{"formula": "Co", "sg": "P63/mmc", "case": "cleavage through a sheet of Sc on Co sites in the (0001) plane, 4.78 Sc per nm² or 1 per 4 primitive cells of the plane, neutral cell, cut between atomic planes 1.98 Å apart", "xc": "r2SCAN on rescaled PBEsol geometries", "remark": "the same calculation in PBEsol missed its lab check", "change in relaxed work of separation per Sc atom (bulk-to-surface segregation energy, negative if embrittling) [eV]": -1.35, "relative change in relaxed work of separation with respect to the pure crystal [%]": -23.4}
{"formula": "aluminum", "sg": "No. 225", "case": "cleavage through a sheet of Sc on Al sites in the (111) plane, 1 Sc per 4 primitive in-plane unit cells (planar density 3.63 × 10¹⁴ cm⁻²), electrically neutral cell, fracture plane between layers initially 2.30 Å apart", "xc": "RPBE on rescaled r2SCAN geometries", "remark": "the same calculation in r2SCAN missed its lab check", "change in relaxed work of separation per Sc atom (bulk-to-surface segregation energy, negative if embrittling) [eV]": 0.11, "relative change in relaxed work of separation with respect to the pure crystal [%]": 3.9}